First-principles data

According to optB88-vdW//rev-vdW-DF2, AlF₃/Mo(111) (remark: the same calculation in rev-vdW-DF2 missed its lab check on binding energies) has a G_ads (harmonic), 10 Pa, 200 °C of -1.91 eV, a G_ads (harmonic), 10 Pa, 300 °C of -1.65 eV and a G_ads (harmonic), 10 Pa, 400 °C of -1.39 eV.